First-principles data

1. gas-phase WHBr4···BH3 adduct formed prior to ligand exchange to WH2Br3 and BH2Br, spin doublet: ωB97X-V r_B–Br (bond formed during the reaction) 3.32 Å, boron-bromine bond order from Mayer analysis for the bond that the reaction forms 0.00
2. the gas-phase protolysis BBr(OCH3)2 + CH3OH → B(OCH3)3 + HBr: ωB97X-D3(BJ) bond length r(B–Br) (reactant 1, reacting bond) 1.94 Å, B-Br Mayer BO (reacting bond, reactant 1) 1.21, q_Hirshfeld(B) in the first reactant 0.24 e, length of the reacting H–O bond in the second reactant 0.96 Å, Mayer's bond order for the reacting hydrogen-oxygen bond in the second-listed reactant 0.98